Simulation summary

Q: What does r²SCAN give for the MgLa2Cu2(101) surface (P4/mbm, No. 127) (7.0 Å film)?
A: The density of states within about 0.2 eV of the Fermi energy is 0.989 states/eV per atom.

Q: What does PBEsol give for the Y6CoCu5(001) surface (Immm, No. 71) (14.4 Å film)?
A: The density of states within about 0.2 eV of the Fermi energy is 0.759 states/eV per atom.

Q: What does HSE06 give for LaZr2Sn (Cmcm, No. 63)?
A: The density of states within about 0.2 eV of the Fermi energy is 0.790 states/eV per atom.

Task: estimate the r²SCAN result for the rutile-type ruthenium dioxide(110) surface (9.5 Å film).
Answer: density of states within about 0.2 eV of the Fermi energy 0.680 states/eV per atom

Task: estimate the r2SCAN+SOC result for V2IrC (P63/mmc).
Answer: density of states within about 0.2 eV of the Fermi energy 0.578 states/eV per atom

Q: What does SG4 give for the ZrCoSi(001) surface (Pnma, No. 62) (10.6 Å film)?
A: The density of states within about 0.2 eV of the Fermi energy is 0.878 states/eV per atom.

Task: estimate the PBEsol result for the (110) surface of NiAu2 (I4/mmm) (10.0 Å film).
Answer: density of states within about 0.2 eV of the Fermi energy 1.294 states/eV per atom

Q: What does r²SCAN give for the (010) surface of Sc2CoSiGe (C2/m) (3.9 Å film)?
A: The density of states within about 0.2 eV of the Fermi energy is 0.798 states/eV per atom.

Q: What does r2SCAN+rVV10 give for NiSnSb (Pmn21, No. 31)?
A: The density of states within about 0.2 eV of the Fermi energy is 0.275 states/eV per atom.

Task: estimate the rev-vdW-DF2 result for the Ti2Zn5Si(100) surface (Pbam, No. 55) (13.7 Å film).
Answer: density of states within about 0.2 eV of the Fermi energy 0.579 states/eV per atom

Q: What does HSE06 give for the MgLaPt4Al2(11-20) surface (R-3m, No. 166) (10.7 Å film)?
A: The density of states within about 0.2 eV of the Fermi energy is 0.359 states/eV per atom.

Task: estimate the HSE06 result for La3RhPt2Sn3 (P-62m, No. 189).
Answer: density of states within about 0.2 eV of the Fermi energy 0.267 states/eV per atom

Q: What does optB86b-vdW give for the Au6AgIn3(010) surface (P21/m, No. 11) (4.6 Å film)?
A: The density of states within about 0.2 eV of the Fermi energy is 0.334 states/eV per atom.

Q: What does HSE06 give for the Sc5ZrN6(010) surface (C2/m, No. 12) (9.5 Å film)?
A: The density of states within about 0.2 eV of the Fermi energy is 0.164 states/eV per atom.

Q: What does MGGAC give for Cr2Rh3Pt4 (C2/m) (remark: not the ground state; doubtful)?
A: The density of states within about 0.2 eV of the Fermi energy is 0.947 states/eV per atom, the spin polarisation in the vicinity of the Fermi level is 35.30 % and the largest on-site spin moment is 3.270 μ_B.

Task: estimate the LDA result for the (100) surface of In6GaSn2 (C2/m) (12.4 Å film) (remark: doubtful).
Answer: density of states within about 0.2 eV of the Fermi energy 0.457 states/eV per atom